{"compound": "TiC (titanium carbide)", "space_group": "Fm-3m", "system": "Ar in an interstitial position, competing low-energy geometry, Ar_C plus the kicked-out C in an off-lattice position, Ar coordination: 6 Ti + 12 C, d(Ar–nearest ideal C site) = 0.04 Å", "method": "r2SCAN meta-GGA", "Bader charge on Ar [e]": -0.25, "Ar Bader volume [Å^3]": 14.2}
{"compound": "amorphous Ta3N5", "system": "one Ar atom, at one cell's lowest site, centred 0.3 Å from the nearest atom of the undisturbed glass, closest contact Ar to Ta 2.81 Å, at rest", "method": "r2SCAN+rVV10", "remark": "a learned potential made the glass; bonds of the glass change", "Ar Bader charge [e]": -0.04, "largest atomic displacement u_max (glass atoms only) [Å]": 2.70, "host strain energy [eV]": 1.49, "locked-in strain energy following removal of the guest species [eV]": 1.37}